Computed values

crystal & space group & case & method & remark & surface energy [J/m²] \\
\hline
Mn2As & F-43m & (110) surface, 5.8 Å film & SevenNet-l3i5 (machine-learned potential) & - & 1.83 \\
Ba3Sr2Ca & Cmmm & (100) surface, 6.6 Å film & PET-OMAD-S (machine-learned potential) & - & 0.23 \\
HfZrNb$_2$N$_4$ & No. 156 & (11-20)-oriented surface, 6.1 Å slab & HSEsol & doubtful: it includes the strain energy of another functional's geometry & 2.77 \\
CaIr$_4$Si$_2$ & No. 136 & (001)-oriented surface, 3.8 Å slab & HSE & doubtful: it includes the strain energy of another functional's geometry & 2.17 \\
La$_6$PS$_5$ & No. 12 & (010)-oriented surface, 12.4 Å slab & r2SCAN+SOC & doubtful: it includes the strain energy of another functional's geometry & 1.01 \\
Ta$_2$Mo & No. 139 & (110)-oriented surface, 11.3 Å slab & r²SCAN & - & 2.71 \\
Ti3Co2Ga3 & P-62m & (10-10) surface, 11.4 Å film & r2SCAN+rVV10 & - & 2.72 \\
TiAs & No. 198 & (001)-oriented surface, 7.5 Å slab & MACE-MPA-0 (machine-learned potential) & - & 0.52 \\
Ta3MoN4 & P2/m & (110) surface, 5.0 Å film & MACE-MPA-0 (machine-learned potential) & - & 1.97 \\
HfZrCoSi$_2$ & No. 12 & (010)-oriented surface, 7.7 Å slab & PET-OMat-S (machine-learned potential) & - & 2.25 \\
Sr$_2$MgIn$_2$ & No. 127 & (100)-oriented surface, 11.9 Å slab & r²SCAN & - & 0.63 \\
Ag$_2$Cu$_3$In & No. 8 & (010)-oriented surface, 6.1 Å slab & r²SCAN & - & 1.02 \\